First-principles data

We ran r2SCAN+rVV10 on an S atom (bonded to H and C, and to Ti of the surface) of intact adsorbed MeSH on anatase TiO2(001) hydroxylated to 4.7 terminal OH groups/nm² (adsorption density 0.78 nm⁻²) (remark: the real surface's full reconstruction is left out) and found that its length of the S–H bond is 1.34 Å, its length of the S–C bond is 1.81 Å, its sulfur–titanium bond distance to the surface is 2.71 Å and its height relative to the topmost heavy atom of the surface before adsorption is 1.1 Å. We ran PBE0-D3(BJ)//ωB97X-D3(BJ) on the gas-phase protolysis MgCp2 + HI → MgCpI + CpH and found that its enthalpy change of the reaction at 298 K is -51.1 kJ mol⁻¹. We ran HSE06 on r2SCAN geometries on an O atom (bonded to 1 In and 3 Zn; 3.30 Å from the defect) at an O vacancy (charge +2; the missing O was bonded to 1 In and 3 Zn; nearest metals Zn at 2.4 Å, In at 2.4 Å, Zn at 2.5 Å, Zn at 2.7 Å and Zn at 2.9 Å) in a-InZnO (In:Zn = 1:3) (remark: such values missed their lab check; a learned potential made the glass) and found that its electric quadrupole coupling constant C_Q of the O-17 nucleus is -0.84 MHz. When SiH3CH3 adsorbed on Si-terminated C54-TiSi2(111) precovered with 3.9 (Cp) per nm² (periodic surface cell of 1.82 square nanometres) is calculated with r2SCAN+rVV10//rev-vdW-DF2 (remark: the same calculation in rev-vdW-DF2 missed its lab check on clean surfaces; the layer has a lower arrangement that the search missed; the clean surface's cell may differ in width; it binds differently on the clean surface), the change in adsorbate binding energy from the clean surface (positive = weakened, negative = strengthened) is 0.14 eV. We ran r2SCAN-D4//ωB97X-D3(BJ) on the gas-phase ion-pair formation e⁻ + Hf(CF3)(NMe2)3 → Hf(NMe2)3⁺ + CF3⁻ + e⁻ (remark: not checked against measurements) and found that its thermochemical threshold at 0 K is 7.27 eV. When a bilayer of GaSe-type GaInS2 (S-Ga-In-S from the bottom) on GaSe midway between AbbA BaaB and AbbA CbbC stacking (stacking sequence read from the bottom up, capital letters denote anions, lattice-matched by strain) is calculated with rev-vdW-DF2 (remark: not checked against measurements; sensitive to the choice of valence shells), the stacking energy relative to AbbA BaaB is 13.13 meV per unit cell and the van der Waals gap (distance between facing atomic planes) is 3.258 Å. When an yttrium atom occupying a calcium lattice site (Y_Ca) in fluorite calcium fluoride (total magnetic moment 1 μB for q = 0 and 0 μB for q = -1, metastable configuration at q = 0) is calculated with HISS + one-dimensional multiphonon theory with HSE06 coupling (remark: one charge is never the lowest (negative U); such values missed their lab check badly, and real capture can be far faster), the direct non-radiative multiphonon capture cross-section for electrons at room temperature, defect initially in charge state 0 is 7.2e-14 cm². When H2 on Al/Rh-terminated RhAl(110) in the presence of preadsorbed iodine (4.9 × 10¹⁴ atoms/cm²) (periodic surface cell of 1.01 square nanometres) is calculated with r2SCAN+rVV10//rev-vdW-DF2 (remark: the same calculation in rev-vdW-DF2 missed its lab check on clean surfaces; it may split as it lands), the change in adsorbate binding energy from the clean surface (positive = weakened, negative = strengthened) is 0.44 eV. When Rh(acac)(CO)2 adsorbed on Rh(211) precovered with 5.6 CH3 per nm² (1.78 nm² cell, acac: acetylacetonate) is calculated with rev-vdW-DF2, the net Bader charge of the adsorbate is -0.74 e, the ΔΦ_ads is 0.11 eV and the highest harmonic wavenumber of the adsorbate is 3058 cm⁻¹. We ran LAK on r2SCAN geometries on an O atom (bonded to 4 Zn at 1.93 to 2.07 Å) in a-GaZnO (Ga:Zn = 1:2) (defect-free quenched configuration #4) (remark: such values missed their lab check; a learned potential made the glass) and found that its electric quadrupole coupling constant C_Q of the O-17 nucleus is -1.58 MHz. We ran rev-vdW-DF2 on the band of the torsion of OH bonded to Si (mixed with the motion of the slab's own bonds; skeletal bend at Si bonded to four O; one mode per cell) at the reacting site before the step O-H* + (O)2Hf(C5H5)(NMe2)* → (O)3Hf(C5H5)* + HNMe2 (earlier: HfCp(NMe2)3 binds at O-H and loses NMe2 as HNMe2, then the grafted group loses NMe2 as HNMe2 to another O-H) on amorphous SiO2 with a surface OH density of 4.1 nm⁻² (slab model with a cell area of 1.5 nm²) (remark: such values missed their lab check in r2SCAN+rVV10; one small patch, and a learned potential made the glass; less sure, as it couples to atoms that were held) and found that its harmonic frequency is 762 cm⁻¹. We ran PBEsol on rescaled r2SCAN geometries on an extra O atom in amorphous Ni50Zr50 (in one cell, at the most stable site, with nearby atoms Zr 2.09, Zr 2.13, Zr 2.13, Zr 2.14 Å away, without zero-point energy) (remark: not checked against measurements; a learned potential made the glass) and found that its ΔE_sol per atom from triplet O2(g) at the lowest-energy site is -4.98 eV.